DFT results

We ran r²SCAN on CaNbO3(OH) (space group No. 29) and found that its electronic permittivity is 4.11, its lowest optical vibration at Γ is 58 cm⁻¹, its highest vibration at Γ, with the longitudinal shift is 3369 cm⁻¹ and its mean frequency of the polar vibrations is 169 cm⁻¹.